{"formula": "gas-phase oxidative addition Rh(C2H4)Cp + CH4 → RhH(C2H4)(CH3)Cp", "xc": "PBE0-D3(BJ)//ωB97X-D3(BJ)", "remark": "the same calculation in ωB97M-V missed its lab check on activation energies", "activation enthalpy at 298 K relative to the separated reactants on the singlet surface [kJ/mol]": -7.0}
{"formula": "fivefold-coordinated site on the α-AlF3 (01-12) surface", "case": "reaction Al(acac)2* + F* + Hacac(g) → Al(acac)3* + HF(g) at a top Al atom (originally bonded to 5 F), surface area of 1.92 nm² per cell", "xc": "ωB97M-V//r²SCAN+rVV10", "remark": "not checked against measurements; a state may be metastable", "reaction energy of ligand uptake [eV]": 1.37}
{"formula": "gas-phase reaction TiBr4 + NH3 → TiBr3(NH2) + HBr", "xc": "transition-state theory on PBE0-D3(BJ)", "remark": "not checked against measurements; the barrier from the reactants' complex may be much higher", "log10 of the pseudo-first-order rate constant in s⁻¹ at 100 Pa of co-reactant and 200 °C": -4.3, "log10 of the pseudo-first-order rate constant in s⁻¹ at 100 Pa of co-reactant and 300 °C": -3.0, "log10 of the pseudo-first-order rate constant in s⁻¹ at 100 Pa of co-reactant and 400 °C": -2.0}
{"formula": "an adlayer of atomic F on Si-terminated C49-TiSi2(021) (axes a < c < b)", "case": "1.36 nm² cell", "xc": "rev-vdW-DF2", "remark": "the surface itself rearranges; lies above a mixture of thinner and denser layers in rev-vdW-DF2; may be far too high, as forms that rebuild the surface were set aside", "eΦ at an adsorbate coverage of 14.7 per nm² [eV]": 6.51, "Δq_Bader per adsorbate (mean, negative for electron gain) at 14.7 nm⁻² [e]": -0.84}
{"formula": "bare Mo(110)", "case": "ordered monolayer of the carboxylic acid C19H38O2 (R-COOH → RCOO* + ½ H2, R = octadecyl), 4.77 molecules per nm², 1 per cell", "xc": "BEEF-vdW on rev-vdW-DF2 geometries", "remark": "this kind of calculation missed its lab check; such changes were mostly too negative; a carboxylate has bent over, and binds through its carbon too", "work-function modification Δϕ due to the coating [eV]": -0.72}
{"formula": "gaseous Nb(NtBu)(NEt2)", "case": "name: (tert-butylimido)(diethylamido)niobium", "xc": "PBE0-D3(BJ)//ωB97X-D3(BJ)", "remark": "the singlet is spin-contaminated, so the true gap may differ much; a ground state's spin is unsure", "singlet–triplet electronic energy gap (ES − ET) [eV]": 0.16}
{"formula": "B-Ta2O5", "sg": "C2/c, no. 15", "case": "Ag_i center", "xc": "DD-RSH-CAM", "remark": "this charge state isn't settled", "closest silver–oxygen distance, charge state +5 [Å]": 1.90, "closest silver–oxygen distance, charge state +4 [Å]": 1.94, "closest silver–oxygen distance, charge state +3 [Å]": 2.07, "closest silver–oxygen distance, charge state +2 [Å]": 2.05, "closest silver–oxygen distance, charge state +1 [Å]": 2.10, "closest silver–oxygen distance, charge state 0 [Å]": 2.10}
{"formula": "InMe3 adsorbed on hydroxylated bixbyite Y2O3(111), with 3.1 bridging OH per nm²", "case": "0.52 intact molecules per nm²", "xc": "RPBE-D3//r²SCAN+rVV10", "remark": "not checked against measurements", "binding energy to the surface (negative if bound) [eV]": -1.54}
{"formula": "gaseous GaMe2(NC4H8)", "case": "name: dimethyl(pyrrolidino)gallium", "xc": "r²SCAN-D4//ωB97X-D3(BJ)", "remark": "not checked against measurements; the ion is at best metastable", "adiabatic electron affinity [eV]": -0.02, "vertical detachment energy of the anion [eV]": 0.73}
{"formula": "isolated system of one neutral cobalt atom and one neutral tellurium atom", "case": "lowest-energy electronic solution found, vs. two non-interacting atoms", "xc": "scalar-relativistic CCSD(T)", "remark": "not checked against measurements; less sure, as one determinant describes the pair poorly", "interaction energy at a separation of 2 Å [eV]": -1.310, "interaction energy at a separation of 2.2 Å [eV]": -2.111}
{"formula": "a-Al2O3 functionalized with OH at 7.2 groups/nm²", "case": "surface O atom (bonded to H and Al, and to Si of the adsorbate; 0.5 Å below the adsorbate-free surface's top heavy atom) beside intact adsorbed SiBr4, coverage 0.90 × 10¹⁴ cm⁻²", "xc": "PBEsol ΔSCF on r²SCAN+rVV10 geometries", "remark": "its lab check passed, but had no case like this; one small patch, and a learned potential made the glass; the surface is metastable, as it has a lower form; at best metastable, as a reacted form is lower", "O 1s XPS binding energy referred to the vacuum level of the surface before adsorption and calibrated to a single measured peak [eV]": 538.21, "O 1s binding energy shift relative to the substrate peak [eV]": 2.17}
{"formula": "Si–H bond-breaking reaction of SiH(GeH3)F–H, a cluster model for SiGe, with OH⁻(aq)", "case": "3 additional explicit H₂O, etchant at 1 mol L⁻¹, associative reaction path", "xc": "PBE0-D3(BJ)/SMD//B3LYP-D4", "remark": "this method missed its lab check; in ωB97M-V/SMD it lies below a neighboring minimum, so is no barrier from that side", "relative Gibbs energy of the third transition state (hydrogen transfer, 25 °C, separated reactants = 0) [kJ/mol]": 5.4}
{"formula": "β-ZrF4(-111)", "case": "reaction Zr* + F* + HNMe2(g) → Zr(NMe2)* + HF(g) at a top Zr atom (originally bonded to 6 F), 1.80 nm² cell", "xc": "rev-vdW-DF2//r²SCAN+rVV10", "remark": "not checked against measurements", "reaction energy of ligand uptake [eV]": 0.77}
{"formula": "beta-Si3N4", "case": "C_i center, charge +2, atom: Si with 4 N at 1.70 to 1.96 Å and 1 C at 2.04 Å, 2.0 Å from the defect", "xc": "HSE06 ΔSCF on r²SCAN geometries", "remark": "such values missed their lab check; the frozen core may make Si's shifts 10 to 20% too large", "Si 2p XPS chemical shift relative to the defect-free host [eV]": 1.50}
{"formula": "reaction Ni(dmap)2(g) + H2(g) → Ni(s) + 2 CH3CHCHN(CH3)CH3(g) + 2 H2O(g)", "case": "dmap: 1-dimethylamino-2-propoxide", "xc": "ωB97M-V with measured sublimation enthalpies", "remark": "this method missed its lab check", "reaction enthalpy ΔH at T = 298 K [eV]": 0.01}
{"formula": "thermal ALD of NiSi on Ni/Si-terminated NiSi(111) from Ni(CH2CHCH2)Cp, then SiH4, then H2", "case": "doses: 10 Pa for 2 s then 100 Pa for 10 s then 100 Pa for 10 s, with 5 s purges", "xc": "a mean-field microkinetic model on r²SCAN+rVV10//rev-vdW-DF2 (worse than guessing on published processes)", "remark": "this model missed its lab check; the model has no sink for the precursor's carbon, so any that stays limits growth; no growth of NiSi; that may be false, as this functional puts deposition too far uphill; not yet steady", "net Ni growth per cycle at 100 °C [atoms/nm²]": 0.00, "net Si growth per cycle at 100 °C [atoms/nm²]": 0.00}